Relaxed structures from a DFT study of these cases:
- MoF6 adsorbed on β-Si3N4(0001) with 6.0 Cl and 6.0 NH per nm²
- the reaction MoF6 → MoF5(Cl)* + F* (in which the surface's Si-Cl bond parts, with what it took from the surface in brackets) on β-Si3N4(0001) with 6.0 Cl and 6.0 NH per nm²
- the reaction Cl* + MoF6 → F* + MoF5Cl on β-Si3N4(0001) with 6.0 Cl and 6.0 NH per nm²

They can include metastable forms and reference structures, such as a clean host or a free molecule. Learned potentials proposed many of the starting structures, and made any amorphous part.

A slab (Cl9F6H27MoN60Si45), relaxed in r2SCAN+rVV10 with the first 60 atoms held:
148
Lattice="13.1581 0 0 -6.5791 11.3953 0 0 0 27.5" pbc="T T F"
H 10.907 0.976 6
H 6.859 1.361 6
H 1.971 1.461 6
H 4.328 4.775 6
H 0.28 5.159 6
H 8.55 5.26 6
H -2.251 8.573 6
H 6.859 8.958 6
H 1.971 9.058 6
H 4.546 1.866 6.36
H -0.657 2.727 6.36
H 9.268 3.005 6.359
H -2.033 5.664 6.36
H 5.922 6.525 6.36
H 2.69 6.803 6.359
H 4.546 9.463 6.36
H -0.657 10.323 6.36
H -3.89 10.602 6.359
N 8.772 0 7.197
Si 10.487 0.212 7.197
Si 7.731 1.378 7.197
Si 1.52 2.207 7.197
N -0.203 2.392 7.197
N 4.609 2.426 7.197
N 8.752 2.779 7.197
N 2.193 3.798 7.197
Si 3.908 4.011 7.197
Si 1.152 5.177 7.197
Si 8.099 6.006 7.197
N -1.97 6.225 7.197
N 6.376 6.19 7.197
N 2.173 6.577 7.197
N -4.386 7.597 7.197
Si -2.672 7.809 7.197
Si 7.731 8.975 7.197
Si 1.52 9.804 7.197
N -0.203 9.989 7.197
N 4.609 10.023 7.197
N -4.406 10.375 7.197
N 4.386 0 8.649
N 10.985 1.02 8.649
N 1.97 1.372 8.649
N 6.782 1.406 8.649
Si 5.059 1.591 8.649
Si -1.152 2.42 8.649
Si 9.251 3.586 8.649
N -2.193 3.798 8.649
N 4.406 4.818 8.649
N 0.203 5.205 8.649
N 8.549 5.171 8.649
Si -1.52 5.39 8.649
Si 5.427 6.218 8.649
Si 2.672 7.384 8.649
N 4.386 7.597 8.649
N -2.173 8.617 8.649
N 1.97 8.969 8.649
N 6.782 9.003 8.649
Si 5.059 9.188 8.649
Si -1.152 10.017 8.649
Si -3.908 11.183 8.649
N 8.772 0 10.104
Si 10.489 0.206 10.098
Si 7.736 1.384 10.098
Si 1.512 2.209 10.099
N -0.215 2.39 10.098
N 4.617 2.418 10.098
N 8.755 2.79 10.098
N 2.193 3.798 10.105
Si 3.909 4.003 10.098
Si 1.156 5.182 10.098
Si 8.092 6.007 10.098
N -1.962 6.217 10.099
N 6.365 6.186 10.097
N 2.176 6.587 10.097
N -4.386 7.597 10.104
Si -2.669 7.802 10.098
Si 7.736 8.981 10.098
Si 1.512 9.807 10.098
N -0.215 9.987 10.098
N 4.617 10.015 10.097
N -4.403 10.387 10.098
N 1.983 8.98 11.55
N 6.786 8.986 11.55
N 4.386 0 11.648
N 10.97 1.025 11.551
N 1.981 1.384 11.552
N 6.786 1.391 11.552
Si 5.07 1.588 11.558
Si -1.16 2.413 11.559
Si 9.249 3.597 11.558
N -2.193 3.799 11.648
N 4.39 4.823 11.55
N 0.207 5.19 11.551
N 8.561 5.182 11.551
Si -1.51 5.387 11.56
Si 5.418 6.211 11.556
Si 2.671 7.396 11.555
N 4.386 7.596 11.643
N -2.19 8.622 11.55
Si 5.069 9.183 11.555
Si -1.16 10.01 11.557
Si -3.91 11.194 11.558
N -0.143 2.396 12.924
N 4.579 2.48 12.923
N 8.724 2.725 12.924
N 6.436 6.193 12.92
N -2.001 6.279 12.926
N 2.146 6.523 12.92
N -0.141 9.989 12.921
N 4.576 10.072 12.92
N -4.439 10.323 12.922
Si 10.466 0.217 12.993
Si 7.737 1.356 12.994
Si 1.536 2.223 12.994
Si 3.887 4.019 12.993
Si 1.159 5.156 12.991
Si 8.114 6.022 12.991
Si -2.693 7.819 12.994
Si 7.734 8.953 12.993
Si 1.538 9.819 12.992
N 8.773 -0.001 13.059
N 2.194 3.798 13.06
N -4.386 7.597 13.061
H 4.578 1.951 13.786
H -0.6 2.661 13.788
H 9.189 2.982 13.786
H -1.999 5.752 13.79
H 5.979 6.456 13.784
H 2.606 6.785 13.783
H 4.581 9.546 13.784
H -0.598 10.251 13.785
H -3.978 10.583 13.785
Cl 10.971 1.086 14.795
Cl 2.046 1.35 14.798
Cl 6.725 1.351 14.798
Cl 4.388 4.898 14.796
Cl 8.609 5.146 14.797
Cl 0.155 5.16 14.798
Cl -2.195 8.708 14.792
Cl 2.046 8.944 14.796
Cl 6.722 8.947 14.797
F 10.967 3.698 16.526
F -2.135 6.23 16.999
Mo -2.192 4.729 18.044
F 9.138 4.764 18.007
F -0.364 4.681 18.072
F 10.916 3.216 19.07
F -2.197 5.766 19.548

A slab (Cl9F6H27MoN60Si45), relaxed in r2SCAN+rVV10 with the first 60 atoms held:
148
Lattice="13.1581 0 0 -6.5791 11.3953 0 0 0 27.5" pbc="T T F"
H 10.907 0.976 6
H 6.859 1.361 6
H 1.971 1.461 6
H 4.328 4.775 6
H 0.28 5.159 6
H 8.55 5.26 6
H -2.251 8.573 6
H 6.859 8.958 6
H 1.971 9.058 6
H 4.546 1.866 6.36
H -0.657 2.727 6.36
H 9.268 3.005 6.359
H -2.033 5.664 6.36
H 5.922 6.525 6.36
H 2.69 6.803 6.359
H 4.546 9.463 6.36
H -0.657 10.323 6.36
H -3.89 10.602 6.359
N 8.772 0 7.197
Si 10.487 0.212 7.197
Si 7.731 1.378 7.197
Si 1.52 2.207 7.197
N -0.203 2.392 7.197
N 4.609 2.426 7.197
N 8.752 2.779 7.197
N 2.193 3.798 7.197
Si 3.908 4.011 7.197
Si 1.152 5.177 7.197
Si 8.099 6.006 7.197
N -1.97 6.225 7.197
N 6.376 6.19 7.197
N 2.173 6.577 7.197
N -4.386 7.597 7.197
Si -2.672 7.809 7.197
Si 7.731 8.975 7.197
Si 1.52 9.804 7.197
N -0.203 9.989 7.197
N 4.609 10.023 7.197
N -4.406 10.375 7.197
N 4.386 0 8.649
N 10.985 1.02 8.649
N 1.97 1.372 8.649
N 6.782 1.406 8.649
Si 5.059 1.591 8.649
Si -1.152 2.42 8.649
Si 9.251 3.586 8.649
N -2.193 3.798 8.649
N 4.406 4.818 8.649
N 0.203 5.205 8.649
N 8.549 5.171 8.649
Si -1.52 5.39 8.649
Si 5.427 6.218 8.649
Si 2.672 7.384 8.649
N 4.386 7.597 8.649
N -2.173 8.617 8.649
N 1.97 8.969 8.649
N 6.782 9.003 8.649
Si 5.059 9.188 8.649
Si -1.152 10.017 8.649
Si -3.908 11.183 8.649
N 8.772 0 10.104
Si 10.489 0.205 10.099
Si 7.736 1.384 10.098
Si 1.512 2.209 10.098
N -0.215 2.389 10.098
N 4.618 2.42 10.097
N 8.754 2.79 10.097
N 2.193 3.799 10.105
Si 3.909 4.004 10.098
Si 1.157 5.183 10.099
Si 8.092 6.007 10.098
N -1.962 6.217 10.098
N 6.364 6.186 10.099
N 2.177 6.588 10.098
N -4.386 7.597 10.105
Si -2.67 7.802 10.098
Si 7.735 8.981 10.098
Si 1.513 9.806 10.098
N -0.214 9.986 10.097
N 4.617 10.015 10.098
N -4.404 10.387 10.097
N 6.785 1.389 11.55
N 8.563 5.182 11.55
N -2.191 8.623 11.55
N 4.385 0.001 11.645
N 10.969 1.025 11.551
N 1.982 1.384 11.551
Si 5.069 1.587 11.556
Si -1.161 2.413 11.558
Si 9.248 3.596 11.557
N -2.193 3.799 11.647
N 4.389 4.824 11.551
N 0.207 5.188 11.551
Si -1.509 5.386 11.558
Si 5.42 6.211 11.56
Si 2.67 7.395 11.559
N 4.387 7.596 11.649
N 1.982 8.98 11.551
N 6.786 8.986 11.55
Si 5.069 9.184 11.558
Si -1.161 10.01 11.556
Si -3.91 11.194 11.556
N -0.142 2.392 12.923
N 4.577 2.479 12.921
N 8.721 2.724 12.921
N 6.439 6.187 12.926
N -1.999 6.28 12.921
N 2.144 6.522 12.923
N -0.143 9.991 12.92
N 4.577 10.076 12.923
N -4.435 10.322 12.921
Si 10.464 0.219 12.993
Si 7.734 1.355 12.992
Si 1.536 2.221 12.993
Si 3.884 4.016 12.991
Si 1.156 5.155 12.993
Si 8.119 6.019 12.993
Si -2.693 7.818 12.993
Si 7.736 8.953 12.991
Si 1.535 9.819 12.992
N 8.771 0 13.059
N 2.192 3.797 13.059
N -4.386 7.597 13.06
H 4.577 1.951 13.784
H -0.599 2.658 13.786
H 9.177 2.989 13.785
H -2 5.752 13.785
H 5.983 6.45 13.792
H 2.6 6.788 13.788
H 4.567 9.544 13.785
H -0.6 10.252 13.785
H -3.981 10.587 13.785
Cl 10.965 1.097 14.798
Cl 2.048 1.348 14.796
Cl 6.723 1.352 14.796
Cl 4.385 4.89 14.797
Cl 0.144 5.149 14.797
Cl 8.647 5.142 14.789
Cl -2.192 8.697 14.797
Cl 2.041 8.946 14.794
Cl 6.727 8.96 14.796
F 4.278 7.693 16.667
F 6.435 6.303 16.879
F 6.273 8.615 18.032
F 4.286 5.544 18.1
Mo 5.284 7.076 18.071
F 4.122 7.852 19.252
F 6.303 6.453 19.454

A slab (Cl9F6H27MoN60Si45), relaxed in r2SCAN+rVV10 with the first 60 atoms held:
148
Lattice="13.1581 0 0 -6.5791 11.3953 0 0 0 27.5" pbc="T T F"
H 10.907 0.976 6
H 6.859 1.361 6
H 1.971 1.461 6
H 4.328 4.775 6
H 0.28 5.159 6
H 8.55 5.26 6
H -2.251 8.573 6
H 6.859 8.958 6
H 1.971 9.058 6
H 4.546 1.866 6.36
H -0.657 2.727 6.36
H 9.268 3.005 6.359
H -2.033 5.664 6.36
H 5.922 6.525 6.36
H 2.69 6.803 6.359
H 4.546 9.463 6.36
H -0.657 10.323 6.36
H -3.89 10.602 6.359
N 8.772 0 7.197
Si 10.487 0.212 7.197
Si 7.731 1.378 7.197
Si 1.52 2.207 7.197
N -0.203 2.392 7.197
N 4.609 2.426 7.197
N 8.752 2.779 7.197
N 2.193 3.798 7.197
Si 3.908 4.011 7.197
Si 1.152 5.177 7.197
Si 8.099 6.006 7.197
N -1.97 6.225 7.197
N 6.376 6.19 7.197
N 2.173 6.577 7.197
N -4.386 7.597 7.197
Si -2.672 7.809 7.197
Si 7.731 8.975 7.197
Si 1.52 9.804 7.197
N -0.203 9.989 7.197
N 4.609 10.023 7.197
N -4.406 10.375 7.197
N 4.386 0 8.649
N 10.985 1.02 8.649
N 1.97 1.372 8.649
N 6.782 1.406 8.649
Si 5.059 1.591 8.649
Si -1.152 2.42 8.649
Si 9.251 3.586 8.649
N -2.193 3.798 8.649
N 4.406 4.818 8.649
N 0.203 5.205 8.649
N 8.549 5.171 8.649
Si -1.52 5.39 8.649
Si 5.427 6.218 8.649
Si 2.672 7.384 8.649
N 4.386 7.597 8.649
N -2.173 8.617 8.649
N 1.97 8.969 8.649
N 6.782 9.003 8.649
Si 5.059 9.188 8.649
Si -1.152 10.017 8.649
Si -3.908 11.183 8.649
Si 10.491 0.204 10.099
Si 7.741 1.382 10.085
Si 1.513 2.208 10.099
N -0.215 2.385 10.099
N 4.613 2.418 10.1
N 8.758 2.788 10.095
N 2.192 3.799 10.104
Si 3.908 4.004 10.1
Si 1.156 5.183 10.098
Si 8.091 6.008 10.098
N -1.96 6.216 10.099
N 6.364 6.187 10.098
N 2.174 6.59 10.099
N -4.385 7.597 10.106
Si -2.668 7.802 10.1
Si 7.736 8.981 10.099
Si 1.511 9.804 10.101
N -0.215 9.982 10.1
N 4.619 10.015 10.099
N -4.403 10.386 10.098
N 2.196 11.392 10.105
N 6.788 1.379 11.518
N 8.561 5.18 11.549
N 4.387 0 11.649
N 10.965 1.024 11.554
N 1.987 1.383 11.551
Si 5.075 1.587 11.559
Si -1.161 2.411 11.558
Si 9.247 3.594 11.557
N 10.963 3.795 11.65
N 4.387 4.821 11.553
N 0.208 5.182 11.551
Si -1.509 5.382 11.559
Si 5.416 6.209 11.558
Si 2.667 7.396 11.561
N 4.384 7.597 11.649
N -2.188 8.621 11.554
N 1.978 8.983 11.558
N 6.785 8.986 11.551
Si 5.069 9.184 11.559
Si -1.16 10.01 11.563
Si -3.907 11.192 11.558
N -0.139 2.393 12.92
N 4.62 2.482 12.94
N 8.708 2.722 12.918
N 6.436 6.187 12.922
N -2.001 6.274 12.923
N 2.141 6.518 12.922
N -0.146 10.002 12.934
N 4.574 10.077 12.924
N -4.434 10.317 12.921
Si 10.46 0.22 12.997
Si 7.727 1.35 12.952
Si 1.54 2.216 12.997
Si 3.898 4.009 13
Si 1.162 5.144 12.991
Si 8.114 6.017 12.991
Si -2.695 7.812 12.994
Si 7.735 8.95 12.993
Si 1.532 9.821 13.004
N 8.765 0.004 13.089
N 2.204 3.789 13.06
N 8.77 7.592 13.057
H 4.7 1.985 13.82
H -0.595 2.655 13.785
H 9.187 2.957 13.777
H -1.996 5.749 13.787
H 5.98 6.454 13.786
H 2.603 6.777 13.785
H 4.569 9.545 13.785
H -0.599 10.271 13.798
H -3.977 10.58 13.785
F 6.779 1.354 14.229
Cl 10.968 1.106 14.8
Cl 2.03 1.335 14.798
Cl 4.386 4.904 14.8
Cl 0.149 5.136 14.794
Cl 8.625 5.14 14.796
Cl -2.202 8.683 14.799
Cl 2.054 8.934 14.798
Cl 6.721 8.945 14.795
F 4.921 1.787 16.145
F -0.433 10.875 16.084
Cl 7.629 1.706 17.303
Mo 5.636 0.655 17.406
F -2.571 11.185 17.432
F 5.038 1.764 18.732
F -0.338 10.875 18.674

A slab (Cl9F6H27MoN60Si45), relaxed in r2SCAN+rVV10 with the first 60 atoms held:
148
Lattice="13.1581 0 0 -6.5791 11.3953 0 0 0 27.5" pbc="T T F"
H 10.907 0.976 6
H 6.859 1.361 6
H 1.971 1.461 6
H 4.328 4.775 6
H 0.28 5.159 6
H 8.55 5.26 6
H -2.251 8.573 6
H 6.859 8.958 6
H 1.971 9.058 6
H 4.546 1.866 6.36
H -0.657 2.727 6.36
H 9.268 3.005 6.359
H -2.033 5.664 6.36
H 5.922 6.525 6.36
H 2.69 6.803 6.359
H 4.546 9.463 6.36
H -0.657 10.323 6.36
H -3.89 10.602 6.359
N 8.772 0 7.197
Si 10.487 0.212 7.197
Si 7.731 1.378 7.197
Si 1.52 2.207 7.197
N -0.203 2.392 7.197
N 4.609 2.426 7.197
N 8.752 2.779 7.197
N 2.193 3.798 7.197
Si 3.908 4.011 7.197
Si 1.152 5.177 7.197
Si 8.099 6.006 7.197
N -1.97 6.225 7.197
N 6.376 6.19 7.197
N 2.173 6.577 7.197
N -4.386 7.597 7.197
Si -2.672 7.809 7.197
Si 7.731 8.975 7.197
Si 1.52 9.804 7.197
N -0.203 9.989 7.197
N 4.609 10.023 7.197
N -4.406 10.375 7.197
N 4.386 0 8.649
N 10.985 1.02 8.649
N 1.97 1.372 8.649
N 6.782 1.406 8.649
Si 5.059 1.591 8.649
Si -1.152 2.42 8.649
Si 9.251 3.586 8.649
N -2.193 3.798 8.649
N 4.406 4.818 8.649
N 0.203 5.205 8.649
N 8.549 5.171 8.649
Si -1.52 5.39 8.649
Si 5.427 6.218 8.649
Si 2.672 7.384 8.649
N 4.386 7.597 8.649
N -2.173 8.617 8.649
N 1.97 8.969 8.649
N 6.782 9.003 8.649
Si 5.059 9.188 8.649
Si -1.152 10.017 8.649
Si -3.908 11.183 8.649
N 8.772 0 10.105
Si 10.488 0.206 10.098
Si 7.736 1.384 10.099
Si 1.512 2.209 10.099
N -0.215 2.389 10.098
N 4.617 2.418 10.098
N 8.755 2.79 10.098
N 2.193 3.798 10.105
Si 3.909 4.003 10.098
Si 1.157 5.182 10.098
Si 8.092 6.008 10.098
N -1.962 6.217 10.098
N 6.365 6.187 10.097
N 2.176 6.587 10.097
N -4.386 7.597 10.105
Si -2.67 7.802 10.099
Si 7.736 8.981 10.098
Si 1.512 9.806 10.098
N -0.215 9.987 10.098
N 4.617 10.015 10.097
N -4.403 10.387 10.098
N 1.982 8.98 11.55
N 4.386 0 11.648
N 10.969 1.025 11.55
N 1.982 1.384 11.552
N 6.786 1.39 11.552
Si 5.07 1.587 11.558
Si -1.16 2.413 11.559
Si 9.249 3.597 11.559
N -2.193 3.799 11.648
N 4.39 4.823 11.55
N 0.207 5.189 11.55
N 8.561 5.182 11.551
Si -1.51 5.386 11.559
Si 5.418 6.211 11.555
Si 2.671 7.396 11.555
N 4.386 7.597 11.643
N -2.19 8.622 11.551
N 6.786 8.987 11.55
Si 5.07 9.183 11.555
Si -1.161 10.01 11.558
Si -3.91 11.194 11.558
N -0.142 2.395 12.924
N 4.579 2.48 12.923
N 8.724 2.724 12.924
N 6.436 6.194 12.92
N -2.004 6.277 12.923
N 2.147 6.523 12.919
N -0.142 9.988 12.923
N 4.575 10.073 12.919
N -4.438 10.323 12.923
Si 10.464 0.217 12.99
Si 7.735 1.356 12.994
Si 1.537 2.223 12.994
Si 3.887 4.018 12.993
Si 1.159 5.156 12.99
Si 8.114 6.023 12.991
Si -2.694 7.817 12.994
Si 7.734 8.954 12.993
Si 1.536 9.818 12.993
N 2.194 3.799 13.06
N -4.387 7.598 13.06
N 2.192 11.394 13.059
H 4.58 1.952 13.787
H -0.598 2.656 13.789
H 9.174 2.991 13.79
H -1.998 5.753 13.789
H 5.979 6.458 13.784
H 2.605 6.786 13.783
H 4.578 9.546 13.783
H -0.599 10.249 13.787
H -3.981 10.587 13.787
Cl 10.975 1.085 14.793
Cl 2.044 1.351 14.799
Cl 6.727 1.353 14.799
Cl 4.389 4.898 14.796
Cl 8.613 5.146 14.794
Cl 0.151 5.166 14.793
Cl -2.192 8.692 14.799
Cl 2.047 8.944 14.796
Cl 6.722 8.949 14.796
F -0.925 2.998 16.937
F 9.649 3.105 16.967
F -2.126 5.286 16.992
Mo -2.175 3.776 18.027
F 10.933 2.26 19.048
F -0.839 4.45 19.078
F 9.733 4.554 19.11

A slab (Cl9F6H27MoN60Si45), relaxed in r2SCAN+rVV10 with the first 60 atoms held:
148
Lattice="13.1581 0 0 -6.5791 11.3953 0 0 0 27.5" pbc="T T F"
H 10.907 0.976 6
H 6.859 1.361 6
H 1.971 1.461 6
H 4.328 4.775 6
H 0.28 5.159 6
H 8.55 5.26 6
H -2.251 8.573 6
H 6.859 8.958 6
H 1.971 9.058 6
H 4.546 1.866 6.36
H -0.657 2.727 6.36
H 9.268 3.005 6.359
H -2.033 5.664 6.36
H 5.922 6.525 6.36
H 2.69 6.803 6.359
H 4.546 9.463 6.36
H -0.657 10.323 6.36
H -3.89 10.602 6.359
N 8.772 0 7.197
Si 10.487 0.212 7.197
Si 7.731 1.378 7.197
Si 1.52 2.207 7.197
N -0.203 2.392 7.197
N 4.609 2.426 7.197
N 8.752 2.779 7.197
N 2.193 3.798 7.197
Si 3.908 4.011 7.197
Si 1.152 5.177 7.197
Si 8.099 6.006 7.197
N -1.97 6.225 7.197
N 6.376 6.19 7.197
N 2.173 6.577 7.197
N -4.386 7.597 7.197
Si -2.672 7.809 7.197
Si 7.731 8.975 7.197
Si 1.52 9.804 7.197
N -0.203 9.989 7.197
N 4.609 10.023 7.197
N -4.406 10.375 7.197
N 4.386 0 8.649
N 10.985 1.02 8.649
N 1.97 1.372 8.649
N 6.782 1.406 8.649
Si 5.059 1.591 8.649
Si -1.152 2.42 8.649
Si 9.251 3.586 8.649
N -2.193 3.798 8.649
N 4.406 4.818 8.649
N 0.203 5.205 8.649
N 8.549 5.171 8.649
Si -1.52 5.39 8.649
Si 5.427 6.218 8.649
Si 2.672 7.384 8.649
N 4.386 7.597 8.649
N -2.173 8.617 8.649
N 1.97 8.969 8.649
N 6.782 9.003 8.649
Si 5.059 9.188 8.649
Si -1.152 10.017 8.649
Si -3.908 11.183 8.649
N 8.772 0 10.105
Si 10.488 0.206 10.098
Si 7.735 1.384 10.098
Si 1.513 2.209 10.098
N -0.214 2.389 10.097
N 4.617 2.418 10.099
N 8.754 2.79 10.097
N 2.193 3.798 10.106
Si 3.909 4.003 10.099
Si 1.156 5.182 10.099
Si 8.091 6.008 10.098
N -1.961 6.218 10.098
N 6.364 6.187 10.097
N 2.176 6.587 10.098
N -4.386 7.597 10.105
Si -2.669 7.803 10.098
Si 7.736 8.981 10.098
Si 1.513 9.806 10.098
N -0.214 9.985 10.098
N 4.618 10.016 10.098
N -4.403 10.387 10.098
N 10.969 1.026 11.549
N 4.387 0 11.648
N 1.982 1.383 11.551
N 6.786 1.39 11.551
Si 5.07 1.588 11.56
Si -1.162 2.415 11.555
Si 9.248 3.597 11.556
N -2.194 3.8 11.644
N 4.389 4.824 11.551
N 0.207 5.186 11.551
N 8.561 5.182 11.55
Si -1.509 5.386 11.557
Si 5.419 6.212 11.557
Si 2.67 7.394 11.558
N 4.386 7.597 11.648
N -2.189 8.623 11.551
N 1.983 8.98 11.551
N 6.786 8.986 11.55
Si 5.07 9.184 11.557
Si -1.159 10.01 11.558
Si -3.909 11.193 11.557
N -0.144 2.398 12.918
N 4.577 2.48 12.927
N 8.724 2.725 12.921
N 6.439 6.193 12.921
N -2.001 6.278 12.921
N 2.141 6.522 12.922
N -0.14 9.99 12.922
N 4.581 10.078 12.922
N -4.435 10.319 12.921
Si 10.467 0.221 12.992
Si 7.738 1.356 12.992
Si 1.533 2.222 12.991
Si 3.885 4.019 12.993
Si 1.154 5.153 12.995
Si 8.117 6.021 12.993
Si -2.692 7.818 12.993
Si 7.736 8.952 12.992
Si 1.539 9.82 12.992
N 8.775 0 13.058
N 2.193 3.797 13.066
N -4.385 7.597 13.061
H 4.591 1.959 13.795
H -0.603 2.653 13.784
H 9.178 2.992 13.785
H -1.999 5.751 13.785
H 5.986 6.475 13.781
H 2.579 6.803 13.79
H 4.581 9.551 13.786
H -0.595 10.265 13.784
H -3.979 10.584 13.785
Cl 10.969 1.099 14.795
Cl 2.017 1.331 14.792
Cl 6.729 1.352 14.794
Cl 4.394 4.914 14.788
Cl 8.626 5.146 14.796
Cl 0.144 5.152 14.798
Cl -2.19 8.696 14.797
Cl 2.051 8.946 14.796
Cl 6.724 8.948 14.796
F 4.376 2.204 16.716
F 2.299 3.739 17.106
F 4.613 4.399 18.054
Mo 3.536 2.925 18.177
F 2.462 1.446 18.266
F 4.764 2.118 19.268
F 2.715 3.624 19.654

A slab (Cl9F6H27MoN60Si45), relaxed in r2SCAN+rVV10 with the first 60 atoms held:
148
Lattice="13.1581 0 0 -6.5791 11.3953 0 0 0 27.5" pbc="T T F"
H 10.907 0.976 6
H 6.859 1.361 6
H 1.971 1.461 6
H 4.328 4.775 6
H 0.28 5.159 6
H 8.55 5.26 6
H -2.251 8.573 6
H 6.859 8.958 6
H 1.971 9.058 6
H 4.546 1.866 6.36
H -0.657 2.727 6.36
H 9.268 3.005 6.359
H -2.033 5.664 6.36
H 5.922 6.525 6.36
H 2.69 6.803 6.359
H 4.546 9.463 6.36
H -0.657 10.323 6.36
H -3.89 10.602 6.359
N 8.772 0 7.197
Si 10.487 0.212 7.197
Si 7.731 1.378 7.197
Si 1.52 2.207 7.197
N -0.203 2.392 7.197
N 4.609 2.426 7.197
N 8.752 2.779 7.197
N 2.193 3.798 7.197
Si 3.908 4.011 7.197
Si 1.152 5.177 7.197
Si 8.099 6.006 7.197
N -1.97 6.225 7.197
N 6.376 6.19 7.197
N 2.173 6.577 7.197
N -4.386 7.597 7.197
Si -2.672 7.809 7.197
Si 7.731 8.975 7.197
Si 1.52 9.804 7.197
N -0.203 9.989 7.197
N 4.609 10.023 7.197
N -4.406 10.375 7.197
N 4.386 0 8.649
N 10.985 1.02 8.649
N 1.97 1.372 8.649
N 6.782 1.406 8.649
Si 5.059 1.591 8.649
Si -1.152 2.42 8.649
Si 9.251 3.586 8.649
N -2.193 3.798 8.649
N 4.406 4.818 8.649
N 0.203 5.205 8.649
N 8.549 5.171 8.649
Si -1.52 5.39 8.649
Si 5.427 6.218 8.649
Si 2.672 7.384 8.649
N 4.386 7.597 8.649
N -2.173 8.617 8.649
N 1.97 8.969 8.649
N 6.782 9.003 8.649
Si 5.059 9.188 8.649
Si -1.152 10.017 8.649
Si -3.908 11.183 8.649
Si 10.484 0.202 10.084
Si 7.735 1.385 10.099
Si 1.513 2.21 10.1
N -0.213 2.392 10.1
N 4.62 2.42 10.098
N 8.752 2.791 10.098
N 2.194 3.799 10.104
Si 3.91 4.005 10.099
Si 1.156 5.182 10.099
Si 8.09 6.007 10.099
N -1.962 6.217 10.098
N 6.363 6.187 10.1
N 2.174 6.59 10.099
N -4.387 7.596 10.106
Si -2.67 7.802 10.099
Si 7.735 8.981 10.099
Si 1.51 9.804 10.099
N -0.216 9.984 10.099
N 4.616 10.013 10.097
N -4.403 10.387 10.098
N 2.189 11.393 10.104
N 10.955 1.031 11.516
N 4.386 0.001 11.649
N 1.981 1.385 11.553
N 6.788 1.391 11.555
Si 5.069 1.589 11.559
Si -1.163 2.407 11.559
Si 9.25 3.595 11.558
N -2.193 3.797 11.649
N 4.384 4.827 11.552
N 0.205 5.183 11.551
N 8.561 5.18 11.552
Si -1.511 5.384 11.558
Si 5.417 6.214 11.561
Si 2.67 7.397 11.559
N -2.191 8.623 11.552
N 1.985 8.985 11.554
N 6.785 8.987 11.551
Si 5.069 9.192 11.563
Si -1.161 10.01 11.559
Si -3.911 11.195 11.558
N 4.386 7.603 11.656
N -0.161 2.351 12.941
N 4.575 2.484 12.921
N 8.73 2.721 12.927
N 6.436 6.188 12.925
N -2.003 6.277 12.921
N 2.142 6.52 12.92
N -0.14 9.991 12.924
N 4.59 10.103 12.924
N -4.436 10.32 12.922
Si 10.46 0.238 12.952
Si 7.736 1.357 12.998
Si 1.524 2.214 13
Si 3.874 4.018 12.991
Si 1.15 5.155 12.996
Si 8.116 6.019 12.994
Si -2.694 7.816 12.993
Si 7.734 8.952 12.994
Si 1.538 9.822 12.997
N 8.776 0.003 13.085
N 2.18 3.792 13.06
N 8.771 7.595 13.061
H 4.557 1.951 13.782
H -0.63 2.54 13.818
H 9.203 2.977 13.785
H -1.993 5.752 13.787
H 5.98 6.453 13.789
H 2.595 6.785 13.785
H 4.56 9.575 13.788
H -0.6 10.252 13.787
H -3.982 10.586 13.787
F 10.906 1.089 14.222
Cl 2.062 1.342 14.799
Cl 6.712 1.358 14.798
Cl 4.373 4.899 14.795
Cl 8.627 5.143 14.799
Cl 0.145 5.167 14.798
Cl -2.191 8.694 14.797
Cl 2.054 8.942 14.798
Cl 6.722 8.948 14.796
F -0.766 2.33 16.109
F 5.101 11.236 16.585
Cl 9.648 1.928 17.056
Mo 11.781 1.387 17.566
F 0.373 0.957 17.941
F -1.186 2.89 18.597
F 11.253 0.462 19.055
